First-principles data

Calculations on GeSi6C (space group P3m1) (on the lattice of SnSi6C) with AM05 yield a calculated band gap Eg of 0.00 eV.
Calculations on Ni3Ti2ZrSi3 (space group P3m1) with PET-OMat-S (machine-learned potential) yield a bulk elastic modulus of 159 GPa.
Calculations on Sc2Se (space group I4/mmm) with DFT-r2SCAN yield a mass density of 4.821 g/cm3, a mean nearest-neighbor separation of 2.775 Å, a lattice constant a of 3.890 Å, a lattice constant c of 15.38 Å and an average distance from the Se site to its 9 nearest neighbors of 2.844 Å.
Calculations on GaMg3 (space group Pm-3m) with PET-OMAD-S (machine-learned potential) (remark: without LO-TO splitting) yield an ω_max(Γ) of 267 cm⁻¹.